In2Ti2O7 in C2/m / HSE06 hybrid DFT / theoretical smallest direct gap 4.884 eV
MgHN in Ama2 / r2SCAN meta-GGA / theoretical smallest direct gap 3.199 eV
Cd₂SnS₂Se in P3m1, (11-20) facet, 4.0 Å thick / HSE06 hybrid DFT / theoretical smallest direct gap 2.937 eV
MgPb2S2Se in P-3m1, (10-10) surface, 14.0 Å film / HISS / theoretical smallest direct gap 1.796 eV
GaAl3BAs5 in R3m, (11-20) surface, 7.8 Å film / r2SCAN+D4 / theoretical smallest direct gap 1.371 eV
NaO₂Cl in C2/c, (100) facet, 5.8 Å thick / TASK / theoretical smallest direct gap 4.390 eV
InGaPAs in Pmm2, (010) facet, 6.1 Å thick / HSE06 hybrid DFT / theoretical smallest direct gap 1.412 eV
Pb₃CdSeTe₃ in Amm2, (010) facet, 8.8 Å thick / GGA-PBEsol / theoretical smallest direct gap 1.109 eV
CsZnBr₃ in C2/m / GGA-PBEsol / theoretical smallest direct gap 3.624 eV
BeZn₄Se₃Te₂ in Imm2, (100) facet, 4.0 Å thick / MS-PBEl / theoretical smallest direct gap 2.351 eV
CdSnO₂ in P2₁/m / HSE12 / theoretical smallest direct gap 2.237 eV
HfGeN₂O in Cc, (010) facet, 6.2 Å thick / HSE03 (remark: doubtful: the cells may differ in a second way, such as a distortion that only some of them made, so their differences needn't come from the stated change) / theoretical smallest direct gap 2.894 eV